r²SCAN gives Pd6Ca2As2P3 [I4/mmm] a real part of the dielectric function at 633 nm of 0.10 and an ε_2 at 633 nm of 12.
r2SCAN+rVV10 gives RhSr2As2 [C2/m] a real part of the dielectric function at 633 nm of 2.7 and an ε_2 at 633 nm of 6.8.
r²SCAN gives AuCu4Ca2As3 [P-4m2] a real part of the dielectric function at 633 nm of -1.7 and an ε_2 at 633 nm of 15.
r²SCAN predicts that Zn4Mg7Ca3 [C2/m] has a real part of the dielectric function at 633 nm of -17 and an ε_2 at 633 nm of 9.8.
r²SCAN predicts that YZrAs2 [R-3m] has a real part of the dielectric function at 633 nm of 6.6 and an ε_2 at 633 nm of 8.5.
r²SCAN gives HfNiSb [F-43m] a real part of the dielectric function at 633 nm of 11 and an ε_2 at 633 nm of 6.0.
r²SCAN predicts that Ba2RhPtIn4 [Amm2] has a real part of the dielectric function at 633 nm of -2.4 and an ε_2 at 633 nm of 14.
r²SCAN predicts that NiMoTi3 [Cmcm] has a real part of the dielectric function at 633 nm of -3.5 and an ε_2 at 633 nm of 32.
r²SCAN gives BaZnGaGe2 [I-4m2] a real part of the dielectric function at 633 nm of 6.9 and an ε_2 at 633 nm of 30.
r²SCAN gives CuNi4Y [P-6m2] a real part of the dielectric function at 633 nm of -8.4 and an ε_2 at 633 nm of 23.
r²SCAN gives TlMnSeF2 [P4/mmm] a real part of the dielectric function at 633 nm of 1.7 and an ε_2 at 633 nm of 5.2.
r²SCAN gives Mg2Rh5BeB2 [P4/mbm] a real part of the dielectric function at 633 nm of -2.7 and an ε_2 at 633 nm of 14.
r2SCAN+rVV10 predicts that Pd4CaBa2Sb3 [P-4m2] has a real part of the dielectric function at 633 nm of 0.07 and an ε_2 at 633 nm of 11.
r²SCAN gives RuIrGaAl [Pmmm] a real part of the dielectric function at 633 nm of 3.9 and an ε_2 at 633 nm of 7.5.
r²SCAN gives Zn3AgHf2 [Fmmm] a real part of the dielectric function at 633 nm of -5.8 and an ε_2 at 633 nm of 21.
r²SCAN predicts that MnCu4Au5 [P4/mmm] has a real part of the dielectric function at 633 nm of -11 and an ε_2 at 633 nm of 8.0.
r²SCAN gives LaPd6Sb4 [P-6m2] a real part of the dielectric function at 633 nm of -3.2 and an ε_2 at 633 nm of 14.
r²SCAN gives Cu2Ag2AuZn2 [C2/m] a real part of the dielectric function at 633 nm of -18 and an ε_2 at 633 nm of 3.6.
r²SCAN gives LaCoNi [P-6m2] a real part of the dielectric function at 633 nm of 0.74 and an ε_2 at 633 nm of 28.
r²SCAN gives MoTi2Si [P4/mmm] a real part of the dielectric function at 633 nm of 9.1 and an ε_2 at 633 nm of 31.
r²SCAN predicts that In3Au8Ag2 [C2/m] has a real part of the dielectric function at 633 nm of -18 and an ε_2 at 633 nm of 12.
r²SCAN gives ZnAuPtY [R3m] a real part of the dielectric function at 633 nm of -9.2 and an ε_2 at 633 nm of 12.
r²SCAN predicts that AgMgSr2 [P4/mmm] has a real part of the dielectric function at 633 nm of -0.21 and an ε_2 at 633 nm of 8.8.
r²SCAN gives ScTiW2C3 [Cm] a real part of the dielectric function at 633 nm of 7.1 and an ε_2 at 633 nm of 19.